First-principles data

Within LAK on r2SCAN geometries, an In atom (bonded to 5 O; 3.69 Å from the defect) at an O vacancy holding one H (charge -1; as H on metal; the missing O was bonded to 1 In, 1 Ga and 1 Zn; nearest metals Ga at 1.4 Å, In at 1.7 Å, Zn at 2.2 Å, Zn at 3.3 Å and In at 3.5 Å) in InGaZnO4 in the amorphous phase (remark: such values missed their lab check, which had only other elements; a learned potential made the glass; metals trap two of the electrons, and in HSE06 such forms are almost never as stable as charge +1) is found to have a ¹¹⁵In nuclear quadrupole coupling constant (C_Q) of 266 MHz.